r2SCAN meta-GGA predicts that alpha-triphosphorus pentanitride in C2/c, No. 15 has an effective mass mn* for electrons 2° away from the a axis of 0.51 m₀, an electron effective mass along the b axis of 0.97 m₀ and an effective electron mass at 2° to the ab-plane normal of 7.8 m₀. r2SCAN+rVV10 predicts that triclinic C2H9N4O4PS in P-1, No. 2 has an effective mass mn* for electrons 6° away from [1−10] of 2.0 m₀, an effective electron mass at 16° to the ab-plane normal of 17 m₀ and an effective mass mn* for electrons 25° away from the a axis of 35 m₀. r2SCAN meta-GGA predicts that tetragonal sodium yttrium fluoride in P4/mmm, No. 123 has an effective mass of conduction electrons within the a–b plane of 0.72 m₀ and an electron effective mass along c of 0.83 m₀. r2SCAN+rVV10 gives monoclinic yttrium bromide Y2Br5 in P21/m, No. 11 an electron effective mass along the b axis of 0.76 m₀, an effective electron mass at 10° to the a* axis of 2.9 m₀ and an electron effective mass along a direction 10° from [001] of 13 m₀. r2SCAN meta-GGA gives tetragonal hafnium nickel ruthenium antimonide Hf2NiRuSb2 in I-42d, No. 122 an effective mass of conduction electrons within the a–b plane of 0.63 m₀ and an electron effective mass along c of 1.2 m₀. r2SCAN+U gives KNa4FeO4 in Pbca a me*[100] of 0.52 m₀, an electron effective mass along c of 0.53 m₀ and an electron effective mass along the b axis of 0.54 m₀. r2SCAN+rVV10 predicts that trigonal Ba6N3IBr2 in P-3m1, No. 164 has an effective mass of conduction electrons within the a–b plane of 0.53 m₀ and an electron effective mass along c of 0.83 m₀. r2SCAN+rVV10 predicts that monoclinic ZnIn2Se2S2 in C2, No. 5 has an effective mass mn* for electrons 6° away from the a axis of 0.17 m₀, an effective electron mass at 6° to the ab-plane normal of 0.19 m₀ and an electron effective mass along the b axis of 0.21 m₀. r2SCAN+rVV10 predicts that triclinic Sn3(P2O7)2 in P-1, No. 2 has a me*[100] of 0.74 m₀, an electron effective mass at 2° from the normal to the ac plane of 9.0 m₀ and an effective electron mass along c* of 29 m₀. r2SCAN+rVV10 gives triclinic C10H10ClCrNO3 in P-1, No. 2 a conduction-band effective mass at 2° to the b direction of 26 m₀. r2SCAN+rVV10 gives monoclinic C5H9N5S in P21/c, No. 14 an effective mass mn* for electrons 12° away from the a axis of 1.3 m₀, an electron effective mass along the b axis of 4.3 m₀ and an effective electron mass at 12° to the ab-plane normal of 4.7 m₀. r2SCAN meta-GGA gives monoclinic lithium titanium phosphide Li5TiP3 in C2/c, No. 15 an electron effective mass along c of 0.29 m₀, an electron effective mass along the b axis of 2.2 m₀ and an effective mass of electrons normal to the (100) plane of 7.0 m₀. r2SCAN meta-GGA gives monoclinic Dy5(BO3)2F9 in C2/c, No. 15 an effective mass mn* for electrons 3° away from the a axis of 0.95 m₀, an electron effective mass along the b axis of 1.3 m₀ and an effective electron mass at 3° to the ab-plane normal of 1.4 m₀. r2SCAN+rVV10 gives monoclinic C8H6Cl3NO in Pc, No. 7 an effective mass mn* for electrons 27° away from [10−1] of 3.6 m₀, an electron effective mass along the b axis of 4.0 m₀ and an effective mass mn* for electrons 21° away from [101] of 4.8 m₀. r2SCAN+rVV10 gives orthorhombic cesium copper hafnium telluride Cs2Cu2HfTe4 in C222, No. 21 a me*[100] of 0.39 m₀, an electron effective mass along c of 0.49 m₀ and an electron effective mass along the b axis of 1.0 m₀. r2SCAN+rVV10 predicts that trigonal Fr3H2I in P-3m1, No. 164 has an effective mass of conduction electrons within the a–b plane of 0.48 m₀ and an electron effective mass along c of 0.40 m₀. r2SCAN+rVV10 gives monoclinic C6H9NO6 in Cc, No. 9 an electron effective mass along the b axis of 2.6 m₀, an effective electron mass at 12° to the a* axis of 3.1 m₀ and an electron effective mass along a direction 12° from [001] of 22 m₀. r2SCAN+U gives tetragonal CsV4Se8O24Cl in I4, No. 79 an effective mass of conduction electrons within the a–b plane of 28 m₀ and an electron effective mass along c of 1.9 m₀. r2SCAN+rVV10 gives orthorhombic CH3N5OZn in Pbcm, No. 57 an electron effective mass along c of 2.4 m₀, a me*[100] of 3.4 m₀ and an electron effective mass along the b axis of 3.7 m₀. r2SCAN+rVV10 gives triclinic potassium silver cerium chloride KAg2CeCl8 in P-1, No. 2 an effective mass mn* for electrons 3° away from the a axis of 0.63 m₀ and an effective mass mn* for electrons 17° away from [111] of 19 m₀. r2SCAN meta-GGA predicts that monoclinic Sr10Mg5W2Mo3O30 in C2/m, No. 12 has an electron effective mass along the b axis of 0.92 m₀ and a me*[100] of 1.0 m₀. r2SCAN+rVV10 predicts that orthorhombic rubidium lithium thorium telluride RbLiThTe3 in Cmcm, No. 63 has a me*[100] of 0.40 m₀, an electron effective mass along the b axis of 1.1 m₀ and an electron effective mass along c of 1.7 m₀. r2SCAN+U gives tetragonal rubidium barium manganese fluoride RbBa2Mn2F11 in I4/mmm, No. 139 an effective mass of conduction electrons within the a–b plane of 4.0 m₀. r2SCAN+rVV10 predicts that Sn2GeS4 in Cm has an effective electron mass at 13° to the ab-plane normal of 0.21 m₀, an electron effective mass along the b axis of 0.74 m₀ and an effective mass mn* for electrons 13° away from the a axis of 1.4 m₀. r2SCAN+U predicts that La2ZnMnO6 in R-3 has an effective mass of conduction electrons within the a–b plane of 1.2 m₀ and an electron effective mass along c of 2.3 m₀. r2SCAN+rVV10 gives monoclinic MnH2C6O4S in C2/c, No. 15 an effective electron mass along c* of 4.5 m₀, an electron effective mass along the b axis of 9.4 m₀ and a me*[100] of 12 m₀. r2SCAN+rVV10 gives FrYTe2 in R-3m an effective mass of conduction electrons within the a–b plane of 0.42 m₀ and an electron effective mass along c of 0.57 m₀. r2SCAN meta-GGA predicts that orthorhombic RbSi2O4(OH) in Pna21, No. 33 has a me*[100] of 0.49 m₀, an electron effective mass along the b axis of 0.49 m₀ and an electron effective mass along c of 0.50 m₀. r2SCAN+rVV10 gives triclinic C18H12N6 in P-1, No. 2 an effective mass mn* for electrons 14° away from [11−1] of 4.6 m₀, an effective mass mn* for electrons 18° away from [011] of 5.3 m₀ and an effective mass mn* for electrons 28° away from [1−10] of 14 m₀. r2SCAN+rVV10 gives orthorhombic cesium nickel platinum selenide Cs2Ni2PtSe4 in Fmmm, No. 69 a me*[100] of 1.4 m₀, an electron effective mass along the b axis of 1.7 m₀ and an electron effective mass along c of 2.4 m₀. r2SCAN meta-GGA predicts that rhombohedral NdBN2 in R-3c, No. 167 has an effective mass of conduction electrons within the a–b plane of 0.78 m₀ and an electron effective mass along c of 0.55 m₀. r2SCAN+rVV10 gives monoclinic rubidium scandium neptunium telluride Rb3Sc2NpTe6 in C2/m, No. 12 an electron effective mass along the b axis of 0.60 m₀, an effective mass mn* for electrons 3° away from the a axis of 0.63 m₀ and an effective electron mass at 3° to the ab-plane normal of 1.1 m₀.